When a neutral vacancy on the Se sublattice (VSe) (site 2 of 5) in monoclinic Hf4Se10Sn [C2/m, No. 12] (30-atom cell, μ_i = μ_i(pure element)) is calculated with r2SCAN+D3(BJ), the formation energy is 2.69 eV.
We ran MACE-MPA-0 (machine-learned potential) on a neutral Sn-on-Zn antisite (SnZn) in orthorhombic Se2SnZn [Pmmn, No. 59] (32-atom cell, μ_i = μ_i(pure element)) and found that its formation energy is 1.15 eV.
When a neutral vacancy on the P sublattice (VP) (next to 2 Sc and 4 Y) in tetragonal P5ScY4 [I4/m, No. 87] (30-atom cell, μ_i = μ_i(pure element)) is calculated with HSE06 (remark: doubtful: it includes the strain energy of another functional's geometry), the formation energy is 3.12 eV.
We ran rVV10 on a neutral vacancy on the S sublattice (VS) (site 6 of 7) in monoclinic Hf2S7SeSn2 [Pm, No. 6] (24-atom cell, μ_i = μ_i(pure element)) and found that its formation energy is 1.69 eV.
When a neutral As-on-S antisite (AsS) in rhombohedral As2SSe2 [R-3m, No. 166] (35-atom cell, μ_i = μ_i(pure element)) is calculated with LDA (remark: doubtful: it includes the strain energy of another functional's geometry), the formation energy is 1.71 eV.
When a neutral Mg-on-Y antisite (MgY) in cubic MgNY3 [Pm-3m, No. 221] (40-atom cell, μ_i = μ_i(pure element)) is calculated with vdW-DF3-opt2 (remark: doubtful: it includes the strain energy of another functional's geometry), the formation energy is 1.01 eV.
When a neutral S vacancy (site 1 of 4) in Cd5ZnS4Se2 [P3m1] (36-atom cell, from the pure elements) is calculated with PBEsol, the formation energy is 2.81 eV.
When a neutral vacancy on the C sublattice (VC) (next to 5 Hf and 1 Ta) in triclinic C7Hf5Ta2 [P-1, No. 2] (28-atom cell, μ_i = μ_i(pure element)) is calculated with r2SCAN, the formation energy is 1.63 eV.
When a neutral vacancy on the Br sublattice (VBr) in trigonal BiBr6CsSr [P312, No. 149] (27-atom cell, μ_i = μ_i(pure element)) is calculated with PBEsol, the formation energy is 2.74 eV.
When a neutral B interstitial in Ba2Pd3AuSn4 [P-4m2] (30-atom cell, from the pure elements) is calculated with PBEsol, the formation energy is 2.30 eV.
When a neutral vacancy on the Au sublattice (VAu) (site 2 of 3) in monoclinic Au8In [C2/m, No. 12] (In-rich limit, 27-atom supercell) is calculated with PET-MAD-S 1.6 (machine-learned potential), the formation energy is 0.38 eV.
We ran SevenNet-l3i5 (machine-learned potential) on a neutral Cu-on-Al antisite (next to 6 Al, 3 Cu and 3 Ni) in NiCuAl3 [P3m1] (30-atom cell, from the pure elements) and found that its formation energy is 0.57 eV.
We ran HSE06 on a neutral Si-on-Ir antisite (SiIr) in tetragonal IrLaPSi [P4/nmm, No. 129] (32-atom cell, μ_i = μ_i(pure element)) (remark: doubtful: it includes the strain energy of another functional's geometry) and found that its formation energy is 2.79 eV.
We ran optB88-vdW on a neutral Ge-on-Mg antisite (GeMg) in tetragonal Ge2LaMgRu2 [P4mm, No. 99] (24-atom cell, μ_i = μ_i(pure element)) (remark: doubtful: it includes the strain energy of another functional's geometry) and found that its formation energy is 0.86 eV.
We ran HSE06 on a neutral Pt-on-Ge antisite (PtGe) (8-fold site) in monoclinic ordered Pt3Ge1.5Si0.5 [C2/m, No. 12] (30-atom cell, μ_i = μ_i(pure element)) (remark: doubtful: it includes the strain energy of another functional's geometry) and found that its formation energy is 0.41 eV.
We ran LDA on a neutral Se-on-Sn antisite (SeSn) (site 4 of 4) in trigonal S6SeSn4Te [P3m1, No. 156] (36-atom cell, μ_i = μ_i(pure element)) (remark: doubtful: it includes the strain energy of another functional's geometry) and found that its formation energy is 2.12 eV.